According to LDA, a neutral As vacancy (site 3 of 3) in Ca2Cu3NiAs4 (P-4m2) (30-atom cell, from the pure elements) (remark: doubtful: it includes the strain energy of another functional's geometry) has a formation energy of 3.5 eV.
According to PBEsol+D3, the (010) facet of Cs2Se4Sn2Sr (C2/m) (8.5 Å thick) (remark: doubtful: the cells may differ in a second way, such as a distortion that only some of them made, so their differences needn't come from the stated change) has an electron affinity of 2.9 eV.